Calculated properties

- orthorhombic Ti3CuAu2 intermetallic in Pmma, (001) surface plane: r2SCAN meta-GGA work function φ 4.43 eV
- orthorhombic Zr6AgAu2 intermetallic in Fmmm: r2SCAN meta-GGA bulk modulus K 121 GPa